First-principles data

- bare Rh(111), ordered monolayer of the phosphonic acid C6H7O3P (R-PO(OH)2 → RPO3H* + ½ H2, R = phenyl), 3.22 molecules per nm², 1 per cell: BEEF-vdW on rev-vdW-DF2 geometries (remark: not checked against measurements) reaction energy per molecule relative to the uncoated surface and gas-phase molecules (negative = favorable) -1.28 eV, work function of the surface without the monolayer 5.37 eV
- α-cristobalite SiO₂(101) slab bearing 4.9 single silanols (≡Si-OH) per square nanometer of surface, band of the bend of OH bonded to Zn (one mode per cell) at the reacting site before the step Zn-O-H* + HfCl4 → Zn-O-HfCl3* + HCl (earlier: ZnMe2 binds at O-H and loses Me as CH4, then H2O replaces the grafted group's Me with OH, releasing CH4), 1.6 nm² cell: DFT (PBEsol) (remark: such values missed their lab check in r2SCAN+rVV10) vibrational frequency in the harmonic approximation 784 cm^-1
- N vacancy near the interface of pseudomorphic Al₀.₅Ga₀.₅N on GaN(0001), 3.6 Å into the GaN from interface 2, the N face, (000-1), of GaN against Al0.5Ga0.5N, at a site bonded to 4 Ga: HSE06 hybrid DFT (remark: one site in one model) net spin polarization N↑ − N↓ in charge state +2 1 μ_B, shortest distance between Ga atoms on opposite sides of the vacancy, charge state +2 3.50 Å, Hirshfeld spin on the main spin-bearing atom, Ga, q = +2 0.16 μ_B
- alpha-quartz GeO₂, substitutional Mg on the Ge site, charge +1, spin 3/2, about C2 symmetry, nucleus: Ge with 4 O at 1.73 to 1.75 Å, 4.03 Å from the atom with the most spin, mean of 2 alike: HSE06 hybrid DFT (remark: a lower, rearranged state exists; the ground state is unsure; the isotropic part lacks core polarization) principal HFCC A(⁷³Ge), smallest in magnitude 4.62 MHz, ⁷³Ge principal hyperfine coupling constant of intermediate magnitude 4.69 MHz, principal component of A(⁷³Ge) with the largest absolute value 4.75 MHz
- InF₃(011̄2) surface, ligand transfer F* + SOCl2 → Cl* + SOFCl, which hands Cl to a top In atom (originally bonded to 6 F), 1.17 nm² cell: r2SCAN+rVV10 zero-point vibrational energy correction to the barrier from the adsorbed state -0.03 eV, ZPE correction to the transition-state energy (vs. separated reactants) 0.00 eV, ZPE correction to the adsorption energy before reaction 0.03 eV, ΔZPE of reaction (separated reactants → separated products) 0.01 eV
- gas-phase ion-pair formation e⁻ + Ni(NMe2)2 → Ni(NMe2)⁻ + NMe2⁺ (rearranged) + e⁻: B2GP-PLYP-D3(BJ)//ωB97X-D3(BJ) (remark: not checked against measurements; a ground state's spin is unsure) thermodynamic energy threshold E_thr at 0 K 8.06 eV
- amorphous In-Ga-O with In:Ga = 1:5, Ga atom (bonded to 4 O; 3.55 Å from the defect) at an O vacancy holding one H (charge -1; as H on metal; the missing O was bonded to 1 In and 2 Ga; nearest metals Ga at 1.7 Å, In at 1.9 Å, Ga at 2.1 Å, Ga at 3.1 Å and Ga at 3.6 Å): LAK on r2SCAN geometries (remark: such values missed their lab check; a learned potential made the glass; metals trap two of the electrons, and in HSE06 such forms are almost never as stable as charge +1; the sign means little, as η is near 1) gallium-71 quadrupolar coupling C_Q -16.4 MHz
- BaZrO₃ (perovskite, 8 f.u.) with Er-for-Zr substitution (×2) and O vacancy (×1), lowest arrangement found, stress-free, space group Pmm2, pseudocubic axes a ≤ b ≤ c: DFT-LDA (remark: not checked against measurements; the cell is polar, so this may be a frozen ferroelectric's response; includes local shifts around the defects) polarization estimated from nominal ionic charges 2.4 μC cm⁻²